BaSnGe [Pnma], no spin by DFT (r2SCAN) => energy of formation -0.59 eV/atom
Ca2Zn3Al5 [Ibam] by DFT (r2SCAN) => energy of formation -0.31 eV/atom
ordered GaSe$_{0.5}$S$_{0.5}$ [P2/m, no. 10] by r2SCAN+rVV10 => energy of formation -0.70 eV/atom
Ti$_{5}$Si$_{3}$C [P6$_{3}$/mcm, no. 193] by DFT (r2SCAN) => energy of formation -0.87 eV/atom